Simulation summary

compound, case, theory, remark, "σ_ion (total, electron impact, 50 eV) [Å²]", "σ_ion (total, electron impact, 70 eV) [Å²]", "σ_ion (total, electron impact, 100 eV) [Å²]", "σ_ion (total, electron impact, 200 eV) [Å²]", "σ_ion (total, electron impact, 500 eV) [Å²]", "σ_ion (total, electron impact, 1000 eV) [Å²]"
gaseous AlMe(acac), name: (acetylacetonato)(methyl)aluminium, binary-encounter-Bethe (BEB) theory on G0W0 levels//ωB97X-D3(BJ), not checked against measurements, 20.8, 22.0, 21.3, 16.9, 9.97, 6.05
gaseous AlH2(NMe3), name: dihydrido(trimethylamine)aluminium, binary-encounter-Bethe (BEB) theory on G0W0 levels//ωB97X-D3(BJ), not checked against measurements, 15.5, 15.8, 15.0, 11.5, 6.56, 3.94
gaseous Mn(OAc), name: (acetato)manganese, binary-encounter-Bethe (BEB) theory on G0W0 levels//ωB97X-D3(BJ), not checked against measurements, 10.6, 11.5, 11.5, 9.79, 6.14, 3.83
gaseous Ga(C5Me5)Me, name: methyl(pentamethylcyclopentadienyl)gallium, binary-encounter-Bethe (BEB) theory on G0W0 levels//ωB97X-D3(BJ), not checked against measurements, 32.9, 34.3, 33.0, 26.0, 15.3, 9.35
gaseous Mo(allyl)(CO)2, name: (allyl)dicarbonylmolybdenum, binary-encounter-Bethe (BEB) theory on G0W0 levels//ωB97X-D3(BJ), not checked against measurements; a ground state's spin is unsure, 20.3, 21.4, 20.9, 16.8, 9.97, 6.07
gaseous Hf(SiMe3)(OMe)3, name: trimethoxo(trimethylsilyl)hafnium, binary-encounter-Bethe (BEB) theory on G0W0 levels//ωB97X-D3(BJ), not checked against measurements, 32.1, 33.7, 32.7, 25.9, 15.2, 9.20
gaseous Ir(MeCp)(C4H6), name: (butadiene)(methylcyclopentadienyl)iridium, binary-encounter-Bethe (BEB) theory on G0W0 levels//ωB97X-D3(BJ), not checked against measurements, 33.1, 34.4, 33.0, 25.8, 15.0, 9.07